Simulation summary

[BEEF-vdW] Rb4In4PoTe3 (space group Cm) (remark: doubtful: it includes the strain energy of another functional's geometry): energy of mixing from RbInPo and RbInTe in the Cmcm structure = 1.131 meV/atom
[HSE06] Rb4In4Po3Te (space group Cm) (remark: doubtful: it includes the strain energy of another functional's geometry): energy of mixing from RbInPo and RbInTe in the Cmcm structure = 1.198 meV/atom
[HSE06] Rb2In2PoTe (space group P-1) (remark: doubtful: it includes the strain energy of another functional's geometry): energy of mixing from RbInPo and RbInTe in the Cmcm structure = 1.776 meV/atom